DFT results

Compound	Space group	Functional	Remark	Enthalpy of mixing ΔH_mix from the Cm end members GaIn3N4 and GaSc3N4 [meV atom⁻¹]
ordered Ga0.25Sc0.25In0.5N	P1, triclinic	PET-MAD-S 1.6+D3(BJ) (machine-learned potential)	doubtful: the cell and its end members may not have kept one structure	47.26